compound, symmetry, method, C33 [GPa], C44 [GPa], ν_VRH, isotropic aggregate V_P [km s⁻¹], aggregate shear-wave velocity V_S [km s⁻¹], θ_D from the mean sound velocity [K]
Cu5SnSi, No. 123, DFT-PBEsol, 196.1, 58.45, 0.342, 4.943, 2.423, 338.8
NiInSn, No. 139, DFT-PBEsol, 193.9, 37.42, 0.296, 4.099, 2.205, 274.4
ZrInAl2, No. 123, DFT-HSE06, 174.5, 49.27, 0.296, 5.282, 2.845, 355.8
TaIrGe, No. 189, DFT-PBEsol, 324.7, 97.59, 0.346, 4.793, 2.325, 313.1